Computed values

[HSE06 (partly with r2SCAN force constants) + T-matrix and Boltzmann transport] 4H-carborundum, tungsten substitutional on carbon (W_C), 4H polytype, C(h) site, neutral, W relaxed off-site into an interstitial-vacancy-like configuration, defect concentration 1×10²⁰ cm⁻³, directionally averaged (remark: the same calculation in r2SCAN missed its lab check; from a small supercell, whose images affect the defect strongly): lattice thermal conductivity at 200 K = 146 W/(m K), lattice thermal conductivity at 400 K = 85.6 W/(m K), lattice thermal conductivity at 600 K = 65.4 W/(m K)
[PBEsol (partly with r2SCAN force constants) + T-matrix and Boltzmann transport] zinc-blende Ge0.5Si0.5, manganese substitutional on germanium (Mn_Ge), ordered configuration, charge state 0, spin S = 3/2, n_def = 1 × 10²⁰ cm⁻³ (remark: the same calculation in r2SCAN missed its lab check; leaves out scattering by the defect's spin or reorientation; rough, as its electronic state depends on the k-points; the real, disordered material conducts heat much less well): lattice thermal conductivity at 200 K = 32.1 W/(m K), lattice thermal conductivity at 400 K = 21.5 W/(m K), lattice thermal conductivity at 600 K = 16.8 W/(m K)
[PBEsol (partly with r2SCAN force constants) + T-matrix and Boltzmann transport] wurtzite gallium mononitride in P63mc, No. 186, tin substitutional on gallium (Sn_Ga), q = +1, defect density 1×10²⁰ cm⁻³, without phonon-carrier scattering, orientational average (remark: the same calculation in r2SCAN missed its lab check on dopants that give free carriers; the defect's scattering is probably a little low): lattice thermal conductivity at 200 K = 230 W/(m K), lattice thermal conductivity at 400 K = 116 W/(m K), lattice thermal conductivity at 600 K = 78.0 W/(m K)
[r2SCAN + T-matrix and Boltzmann transport] zinc-blende BP in F-43m, C on P's site, charge -1, no free-carrier scattering, 1e20 defects/cm³ (remark: this method missed its lab check on dopants that give free carriers): lattice thermal conductivity at 200 K = 641 W/(m K), lattice thermal conductivity at 400 K = 257 W/(m K), lattice thermal conductivity at 600 K = 164 W/(m K)
[PBEsol (partly with r2SCAN force constants) + Boltzmann transport (3- and 4-phonon and isotope scattering)] corundum (aluminum(III) oxide), spherical average (remark: not checked against measurements): lattice thermal conductivity at 200 K = 70.6 W/(m K), lattice thermal conductivity at 300 K = 36.5 W/(m K), lattice thermal conductivity at 400 K = 25.0 W/(m K), lattice thermal conductivity at 600 K = 15.8 W/(m K) [experiment: thermal conductivity = 0.4 W/(cm K), or 40 W/(m K) (sapphire, 300 K)]
[PBEsol (partly with r2SCAN force constants) + T-matrix and Boltzmann transport] zinc-blende boron nitride, iron substitutional on boron (Fe_B), 1×10²⁰ cm⁻³ of defects in the +1 charge state, neglecting phonon-carrier scattering (remark: the same calculation in r2SCAN missed its lab check on dopants that give free carriers; the defect's scattering is probably a little low; from a small supercell, whose images affect the defect strongly): lattice thermal conductivity at 200 K = 593 W/(m K), lattice thermal conductivity at 400 K = 331 W/(m K), lattice thermal conductivity at 600 K = 275 W/(m K)
[HSE06 (partly with r2SCAN force constants) + T-matrix and Boltzmann transport] rhombohedral IGZO in R3m, No. 160, hafnium substitutional on indium (Hf_In), orientationally averaged, ordered configuration, 1×10²⁰ cm⁻³ defects in the +1 charge state, without scattering by free carriers (remark: the same calculation in r2SCAN missed its lab check on dopants that give free carriers; the defect's scattering is probably a little low; the real, disordered material conducts heat much less well): lattice thermal conductivity at 200 K = 38.1 W/(m K), lattice thermal conductivity at 400 K = 16.4 W/(m K), lattice thermal conductivity at 600 K = 10.5 W/(m K)
[HSE06 (partly with r2SCAN force constants) + T-matrix and Boltzmann transport] cubic carbon in Fd-3m, No. 227, lithium substitutional (Li_C), charge state +1, 2 unpaired electrons, off-center Li, free-carrier scattering neglected, defect concentration 1 × 10²⁰ cm⁻³ (remark: the same calculation in r2SCAN missed its lab check on dopants that give free carriers; leaves out scattering by the defect's spin or reorientation; from a small supercell, whose images affect the defect strongly; rough, as a distortion around the defect is nearly unstable): lattice thermal conductivity at 200 K = 1390 W/(m K), lattice thermal conductivity at 400 K = 561 W/(m K), lattice thermal conductivity at 600 K = 462 W/(m K)
[r2SCAN + T-matrix and Boltzmann transport] ZB gallium monoarsenide, iron substitutional on gallium (Fe_Ga), charge state 0, 5 unpaired spins, defect concentration 1e20 cm⁻³ (remark: this method missed its lab check; leaves out scattering by the defect's spin or reorientation; the change in the bonds probably reaches beyond the atoms calculated): lattice thermal conductivity at 200 K = 54.1 W/(m K), lattice thermal conductivity at 400 K = 26.8 W/(m K), lattice thermal conductivity at 600 K = 17.4 W/(m K)
[HSE06 (partly with r2SCAN force constants) + T-matrix and Boltzmann transport] cubic indium monophosphide in F-43m, No. 216, bismuth substitutional on indium (Bi_In), charge q = 0, n_def = 1×10²⁰ cm⁻³ (remark: the same calculation in r2SCAN missed its lab check; from a small supercell, whose images affect the defect strongly): lattice thermal conductivity at 200 K = 28.9 W/(m K), lattice thermal conductivity at 400 K = 17.2 W/(m K), lattice thermal conductivity at 600 K = 12.1 W/(m K)
[PBEsol (partly with r2SCAN force constants) + T-matrix and Boltzmann transport] bixbyite In2O3 in Ia-3, Al on In's site, S6-symmetric In site, charge +2, no free-carrier scattering, 1e20 defects/cm³ (remark: the same calculation in r2SCAN missed its lab check on dopants that give free carriers; the defect's scattering is probably a little low; rough, as an atom is too loosely held to be harmonic): lattice thermal conductivity at 200 K = 13.2 W/(m K), lattice thermal conductivity at 400 K = 7.14 W/(m K), lattice thermal conductivity at 600 K = 5.14 W/(m K)